When an isolated Cl atom on unsupported monolayer WS₂ (1H phase) with one upper-surface S vacancy is calculated with transition-state theory on HSE06-D3(BJ) on r2SCAN+rVV10 geometries (remark: not checked against measurements; bonds of the sheet break open; the atom probably desorbs more easily than it passes; rough, by a factor of ten or more; no tunnelling), the log10 of the barrier-crossing rate through the sheet in s⁻¹, guest landed from above, 25 °C is -125.2 and the log10 of the barrier-crossing rate through the sheet in s⁻¹, guest landed from above, 400 °C is -48.3.

We ran transition-state theory on rev-vdW-DF2 on r2SCAN+rVV10 geometries on one Ar atom on free-standing monolayer 1H-MoSe₂ with O in place of one Se of the upper face (remark: not checked against measurements; bonds of the sheet break open; new bonds form within the sheet; assumes that the spin changes freely; rough, by a factor of ten or more; no tunnelling) and found that its log10(k/s⁻¹) for crossing the permeation barrier, per pore, from the gas at 1 bar and 25 °C is -135.4 and its log10(k/s⁻¹) for crossing the permeation barrier, per pore, from the gas at 1 bar and 400 °C is -56.7.

We ran transition-state theory on HSE06-D3(BJ) on r2SCAN+rVV10 geometries on one Ar atom on free-standing graphene with a trivacancy (remark: not checked against measurements; assumes that the spin changes freely; rough, by a factor of ten or more; no tunnelling) and found that its log10(k/s⁻¹) for crossing the permeation barrier, per pore, from the gas at 1 bar and 25 °C is -73.5 and its log10(k/s⁻¹) for crossing the permeation barrier, per pore, from the gas at 1 bar and 400 °C is -29.4.

When one S atom on free-standing monolayer h-BN with a Stone-Wales defect (the relaxed defect's two sides differ, and one is called the upper) is calculated with transition-state theory on HSE06-D3(BJ) on r2SCAN+rVV10 geometries (remark: not checked against measurements; bonds of the sheet break open; new bonds form within the sheet; leaves out a step that changes one of the sheet's bonds; the atom heals the defect; only between two bound sites, not for getting free; rough, by a factor of ten or more; no tunnelling), the log10 of the barrier-crossing rate through the sheet in s⁻¹, guest landed from above, 25 °C is -13.3 and the log10 of the barrier-crossing rate through the sheet in s⁻¹, guest landed from above, 400 °C is 1.0.